First-principles data

When a single Ar atom inserted into amorphous Ru50Ta50 (in one cell, at the highest saddle of the easiest endless path, with nearby atoms Ru 2.33, Ru 2.45, Ta 2.45, Ta 2.54, Ta 2.71, Ta 3.03 Å away, without zero-point energy) is calculated with PBEsol on rescaled r²SCAN geometries (remark: not checked against measurements; the chain of hops may not join up in DFT; for H in metallic glasses such barriers are mostly above the measured ones; a learned potential made the glass), the permeation barrier per Ar atom with respect to Ar gas is 8.58 eV and the diffusion barrier is 2.55 eV.
When the ligand-exchange pathway from WH2Cl4 + BH3 to WH3Cl3 + BH2Cl in the gas phase is calculated with ωB97X-D3(BJ), the bond length r(W–Cl) (reactant 1, reacting bond) is 2.29 Å, the Mayer bond order of the reacting W-Cl bond in the first reactant is 1.09, the Hirshfeld charge of W in the first reactant is 0.48 e, the length of the boron–hydrogen bond that reacts in the second reactant is 1.20 Å, the Mayer bond index for the B-H bond that reacts in the second reactant is 0.98 and the Hirshfeld partial charge on the B atom of the second reactant is 0.18 e.
We ran r²SCAN ΔSCF on the O-Mg pair (O_{C}–Mg_{Si}) in 4H-SiC (4H polytype, charge 0, on the Si site with 4 C at 1.88 to 1.89 Å and the C site with 4 Si at 1.88 to 1.90 Å, atom: O with 3 Si at 1.91 to 1.92 Å and 1 Mg at 2.12 Å, part of the defect) (remark: such values missed their lab check) and found that its ΔEB(O 1s) relative to O_C (q = +2) is -0.79 eV, its initial-state contribution to the O 1s core-level shift relative to substitutional O on the C site in charge state +2 is -1.19 eV and its final-state component of the O 1s CLS (vs. O_C with q = +2) is 0.40 eV.
When the (111) surface of InP (F-43m) (20.5 Å slab, relaxed in the 1×1 cell, cut between atomic planes 2.56 Å apart, with In outermost on one side and P on the other) is calculated with r²SCAN (remark: may depend on the slab's thickness), the vacuum work function (on the side cut with In outermost) is 3.98 eV and the vacuum work function (on the side cut with P outermost) is 5.37 eV.
We ran HSE06 on r²SCAN geometries on Li-doped CdTe (F-43m, 4.5×10²⁰ cm⁻³, 3.12% of Cd sites substituted) (periodic array of neutral dopants, at the undoped r2SCAN+rVV10 lattice, no spin-orbit coupling) (remark: this method missed its lab check) and found that its calculated ΔEg on doping (host-like band edges) is 0.048 eV.
When a Ga atom (bonded to 5 O; 3.93 Å from the defect) at an O vacancy (charge 0; the missing O was bonded to 1 In, 2 Ga and 1 Zn; nearest metals In at 1.6 Å, Ga at 1.7 Å, Ga at 2.3 Å, Zn at 2.8 Å and Ga at 3.4 Å) in amorphous InGaZnO_x (In/Ga/Zn molar ratio 2/3/1) is calculated with HSE06 on r²SCAN geometries (remark: such values missed their lab check; a learned potential made the glass), the ⁷¹Ga quadrupole coupling constant (C_Q) is -13.7 MHz.
We ran r²SCAN with half a core hole on an O atom (neighbours Ga at 1.82 Å (which has 4 O), Ga at 1.97 Å (6 O), Ga at 1.98 Å (5 O)) in amorphous Ga2O3 (defect-free, quenched sample 5, 1 eV broadening, energy scale calibrated to ZnO's measured peak) (remark: such values missed their lab check; a learned potential made the glass) and found that its E_onset (O K-edge, σ = 0.25 Mb) is 532.70 eV, its O K-edge absorption centroid position in the 528–548 eV window is 539.40 eV, its position of the 1st of 3 absorption peaks at the O K edge is 536.6 eV, its hν at the 2nd of 3 O K-edge absorption maxima is 539.6 eV and its O K-edge absorption peak energy (3rd of 3 peaks) is 541.8 eV.
We ran transition-state theory with Eckart tunneling on ωB97M-V//ωB97X-D3(BJ) on the gas-phase oxidative addition Ir(acac)(cod) + SiH2Cl2 → Ir(SiH2Cl)(acac)(cod)Cl (acac: acetylacetonate, cod: 1,5-cyclooctadiene) (remark: this method missed its lab check on rates; may be far slower at low pressure) and found that its log₁₀[k∞(100 °C)/(cm³ molec⁻¹ s⁻¹)] is -21.6, its log₁₀[k∞(200 °C)/(cm³ molec⁻¹ s⁻¹)] is -20.4, its log₁₀[k∞(300 °C)/(cm³ molec⁻¹ s⁻¹)] is -19.6 and its log₁₀[k∞(400 °C)/(cm³ molec⁻¹ s⁻¹)] is -19.0.
We ran r²SCAN on an O atom (bonded to 3 In; 3.86 Å from the defect) at an O vacancy with one H 3.3 Å away (charge -1; as H on metal; the missing O was bonded to 3 In; the metals nearest to the vacant site are In at 1.4 Å, In at 1.9 Å, In at 2.3 Å, In at 3.1 Å and In at 3.8 Å) in amorphous In2O3 (remark: such values missed their lab check; a learned potential made the glass; metals trap two of the electrons, and in HSE06 such forms are almost never as stable as charge +1) and found that its ¹⁷O NMR quadrupolar coupling parameter C_Q is 4.01 MHz and its η (EFG) is 0.27.
When the first transition state in the aqueous cleavage of the Si-Si bond of SiF3-SiH3 (a cluster model of silicon) by HF with H3O⁺ (3 further explicit waters, etchant at 1 mol/L, its parts already together, associative path; at this point: Si-F forms and H transfer) is calculated with B3LYP-D4/C-PCM, the d(Si–Si) for the bond to the leaving group is 2.331 Å, the imaginary frequency magnitude is 129 cm-1, the incipient Si–F bond length is 2.264 Å and the angle between the forming bond and the leaving-group bond is 78 degrees.
We ran r²SCAN ΔSCF on r²SCAN+rVV10 geometries on a C atom (in C4H10Al; bonded to 3 H and C; C-C 1.53 Å) of the adsorbed product of the step O-H* + AlEt3 → O-AlEt2* + C2H6 on non-crystalline Ta2O5 carrying 4.7 OH per nm² of surface (coverage 0.79 per nm²) (remark: its lab check passed, but had no case like this; one small patch, and a learned potential made the glass; the surface is metastable, as it has a lower form; the product may have lower forms) and found that its C 1s BE (vs. E_vac of the adsorbate-free surface, one-point calibration to experiment) is 289.18 eV.
We ran HSE on a Ti substitutional on In in ordered In0.25Al0.75P (P-43m) (an ordered alloy) (remark: this method missed its lab check on levels) and found that its luminescence band width at 300 K for capture of an electron by the defect with charge +1 is 0.27 eV.
We ran transition-state theory on r²SCAN+rVV10 on the reaction Si-H* + AlEt3 → Si-Et* + AlHEt2 (ligand's swap with surface hydrogen) on H-terminated Si(100)-(2×1) with one H per dimer atom (1.18 nm² cell) (remark: not checked against measurements) and found that its log10 of the rate constant (s⁻¹) for reaction from the adsorbed state at 100 °C is -0.9, its log10 of the rate constant (s⁻¹) for reaction from the adsorbed state at 200 °C is 1.7, its log10 of the rate constant (s⁻¹) for reaction from the adsorbed state at 300 °C is 3.3 and its log10 of the rate constant (s⁻¹) for reaction from the adsorbed state at 400 °C is 4.5.
When an ordered monolayer of the sulfonic acid C18H38O3S (R-SO3H → RSO3* + ½ H2, R = octadecyl) on pristine (111) facet of Rh (3.22 molecules per nm², 1 per cell) is calculated with BEEF-vdW on rev-vdW-DF2 geometries (remark: this kind of calculation missed its lab check; such changes were mostly too negative), the work function change upon coating is -0.06 eV.
We ran PBEsol on r²SCAN geometries on one Ti atom inserted into a silicon-rich a-SiN:H network containing 13% hydrogen (charge +4, Fermi level at mid-gap, mean over cells' lowest sites) (remark: not checked against measurements; the glass is a bond-switching model; an electronic state is unsure; the guest binds to a flaw of the glass in some cells) and found that its insertion energy relative to bulk Ti is 5.52 eV and its solution energy relative to an isolated Ti atom is -0.31 eV.
When CH3NC(CH2)NCH2 adsorbed on Al/Cu-terminated η2-CuAl(001) (axes b < c < a) is calculated with r²SCAN+rVV10//rev-vdW-DF2 (remark: the same calculation in rev-vdW-DF2 missed its lab check), the formation energy referenced to gas-phase CH4, NH3 and H2 is 4.14 eV.